First-principles data

Q: What does DFT-PBEsol give for LuPt2Si2 [I4/mmm]?
A: The density of states within about 0.2 eV of the Fermi energy is 0.577 states/eV per atom.

Task: estimate the hybrid DFT (HSE06) result for Mg2Cu3S4Te [No. 160] ([0001] axis strained uniaxially by -3%).
Answer: density of states within about 0.2 eV of the Fermi energy 0.542 states/eV per atom, strain energy 4.249 meV per atom and stress along the uniaxial loading direction (positive for tension) -2.083 GPa

Q: What does DFT-PBEsol give for LaCoSi3 [No. 107]?
A: The density of states within about 0.2 eV of the Fermi energy is 0.382 states/eV per atom, the polarization-averaged intraband plasma energy is 3.763 eV, the Drude ħω_p (ab-plane component) is 3.989 eV, the Drude ħω_p (c-axis component) is 3.265 eV, the direction-averaged ρλ is 17.42 10⁻¹⁶ Ω m² and the basal-plane ρλ is 16.18 10⁻¹⁶ Ω m².

Q: What does DFT-PBEsol give for Ca2PdZn3 [R-3m]?
A: The density of states within about 0.2 eV of the Fermi energy is 0.584 states/eV per atom, the Voigt–Reuss–Hill shear modulus is 30.67 GPa, the Young's modulus (Voigt–Reuss–Hill average) is 80.00 GPa, the elastic stiffness coefficient c11 is 103.2 GPa, the elastic stiffness coefficient c12 is 47.87 GPa and the elastic stiffness coefficient c13 is 47.73 GPa.

Q: What does BLYP give for CaAu2Al [P63/mmc]?
A: The density of states within about 0.2 eV of the Fermi energy is 0.414 states/eV per atom.

Task: estimate the hybrid DFT (HSE06) result for TaZr3CN3 [No. 99].
Answer: density of states within about 0.2 eV of the Fermi energy 0.267 states/eV per atom

Q: What does DFT-PBEsol give for Cr5Al [No. 123] (remark: doubtful)?
A: The density of states within about 0.2 eV of the Fermi energy is 0.537 states/eV per atom, the spin polarisation of the electronic states near the Fermi level is -11.81 % and the largest local spin magnetic moment μ_spin is 1.409 Bohr magnetons.

Q: What does DFT-PBEsol give for ZrAuLi2 [No. 25]?
A: The density of states within about 0.2 eV of the Fermi energy is 0.605 states/eV per atom, the mean Fermi velocity ⟨vF⟩ is 3.705 10⁵ m/s, the Voigt–Reuss–Hill shear modulus is 19.90 GPa, the Young's modulus (Voigt–Reuss–Hill average) is 51.45 GPa, the polarization-averaged intraband plasma energy is 3.945 eV and the direction-averaged ρλ is 14.18 10⁻¹⁶ Ω m².

Task: estimate the rVV10 result for Hf2ZrS3Te3 [No. 156].
Answer: density of states within about 0.2 eV of the Fermi energy 0.287 states/eV per atom, Voigt–Reuss–Hill shear modulus 19.92 GPa, Young's modulus (Voigt–Reuss–Hill average) 49.60 GPa, elastic stiffness coefficient c11 91.16 GPa, elastic stiffness coefficient c12 19.19 GPa and elastic stiffness coefficient c13 12.22 GPa

Task: estimate the DFT (r2SCAN) result for CaLaRh2 [P4/mmm] (remark: doubtful).
Answer: density of states within about 0.2 eV of the Fermi energy 0.506 states/eV per atom and mean Fermi velocity ⟨vF⟩ 4.643 10⁵ m/s

Q: What does hybrid DFT (HSE06) give for WRu2Ga [No. 225]?
A: The density of states within about 0.2 eV of the Fermi energy is 1.115 states/eV per atom and the mean Fermi velocity ⟨vF⟩ is 2.629 10⁵ m/s.

Q: What does SCAN give for CaAgCdSi2 [No. 119]?
A: The density of states within about 0.2 eV of the Fermi energy is 0.174 states/eV per atom.

Q: What does DFT (LDA) give for TaWSe2Te2 [P3m1] (-0.5% biaxial strain in the (0001) plane)?
A: The density of states within about 0.2 eV of the Fermi energy is 0.516 states/eV per atom.

Q: What does DFT-PBEsol give for LaCuIn3 [No. 107]?
A: The density of states within about 0.2 eV of the Fermi energy is 0.329 states/eV per atom, the Voigt–Reuss–Hill shear modulus is 30.39 GPa, the Young's modulus (Voigt–Reuss–Hill average) is 79.90 GPa, the elastic stiffness coefficient c11 is 106.5 GPa, the elastic stiffness coefficient c12 is 39.02 GPa and the elastic stiffness coefficient c13 is 65.48 GPa.

Task: estimate the DFT (r2SCAN) result for Mg3Ti2Ru [P4/mmm] (on the lattice of Mg3Sc2Ru).
Answer: density of states within about 0.2 eV of the Fermi energy 0.989 states/eV per atom, polarization-averaged intraband plasma energy 2.928 eV, Drude ħω_p (ab-plane component) 3.196 eV, Drude ħω_p (c-axis component) 2.300 eV, direction-averaged ρλ 17.91 10⁻¹⁶ Ω m² and basal-plane ρλ 15.41 10⁻¹⁶ Ω m²

Task: estimate the DFT (r2SCAN) result for NbTiGe [No. 139].
Answer: density of states within about 0.2 eV of the Fermi energy 0.581 states/eV per atom

Task: estimate the DFT (LDA) result for Ti4Ru [I4/m] (on the lattice of Zr4Ru).
Answer: density of states within about 0.2 eV of the Fermi energy 1.799 states/eV per atom

Q: What does DFT (LDA) give for CaFe2SiP [No. 107]?
A: The density of states within about 0.2 eV of the Fermi energy is 0.776 states/eV per atom.

Q: What does HSEsol give for MgScAg2 [Fm-3m]?
A: The density of states within about 0.2 eV of the Fermi energy is 0.523 states/eV per atom and the mean Fermi velocity ⟨vF⟩ is 6.688 10⁵ m/s.

Task: estimate the optB86b-vdW result for YMnAl2 [Cmcm].
Answer: density of states within about 0.2 eV of the Fermi energy 0.703 states/eV per atom, spin polarisation of the electronic states near the Fermi level -16.48 % and largest local spin magnetic moment μ_spin 2.956 Bohr magnetons

Q: What does hybrid DFT (HSE06) give for Ti4MoAl3 [I4/mmm]?
A: The density of states within about 0.2 eV of the Fermi energy is 0.574 states/eV per atom.

Q: What does optB88-vdW give for ScNb2B4 [No. 71]?
A: The density of states within about 0.2 eV of the Fermi energy is 0.236 states/eV per atom.

Task: estimate the AM05 result for CdMoN2 [No. 186].
Answer: density of states within about 0.2 eV of the Fermi energy 0.149 states/eV per atom

Task: estimate the r2SCAN-L result for CaScCu2Pb2 [P-3m1].
Answer: density of states within about 0.2 eV of the Fermi energy 0.439 states/eV per atom